{"formula": "F-43m BAs (111)B with a P63/mmc La (0001) overlayer, lattice match 2", "xc": "r2SCAN+rVV10", "remark": "this method failed a lab check: work of separation", "work of separation [J/m^2]": 2.61}